| Formula | Symmetry | System | Functional | Remark | Highest-frequency Γ mode without LO–TO splitting [1/cm] |
|---|---|---|---|---|---|
| W2Nb | Cmcm, orthorhombic | +1.2% biaxial strain in the (100) plane | DFT (PBEsol) | without LO-TO splitting | 251 |
| SnGe4Si | Imm2, orthorhombic | at 4.5 GPa | hybrid DFT (HSE06) | without LO-TO splitting | 404 |
| ordered In0.25Ga0.5Al0.25As | Pmm2, orthorhombic | +1.6% biaxial strain in the (001) plane, other dimensions held | DFT (r2SCAN) | without LO-TO splitting | 359 |
| Pd2Ag2Al | I4/mmm, tetragonal | +4.5% shear strain between [100] and [001] | DFT (r2SCAN) | without LO-TO splitting | 337 |
| pyroxene-type BiGaO3 | - | -0.75% biaxial strain in the (010) plane | DFT (PBEsol) | without LO-TO splitting | 708 |
| HfZrTa2V4Ge4 | I4mm | - | DFT (r2SCAN) | without LO-TO splitting | 329 |
| ordered Al0.4In0.2Ga0.4As | Cm, monoclinic | +2.4% biaxial strain in the (010) plane, other dimensions held | hybrid DFT (HSE06) | without LO-TO splitting | 344 |
| SeO2 | Ama2, orthorhombic | - | DFT (PBEsol) | without LO-TO splitting | 889 |